Simulation summary

According to DFT (r2SCAN), the Cu2LaF6(110) surface [C2/m] (3.7 Å slab) has a magnetic moment of 0.11 Bohr magnetons per atom.
At the hybrid DFT (HSE06) level, the VMnTlCl6(11-20) surface [P312] (9.5 Å slab) shows a magnetic moment of 0.78 Bohr magnetons per atom.
According to DFT-PBEsol, the IrFeYSi2(100) surface [I-4m2] (8.0 Å slab) has a magnetic moment of 0.15 Bohr magnetons per atom.
At the DFT-PBEsol level, a (101)-cut slab of Ti2La3N6 (thickness t ≈ 8 Å (ordered-cell indices), Cr substitution at the outermost Ti sites) shows a magnetic moment of 0.08 Bohr magnetons per atom.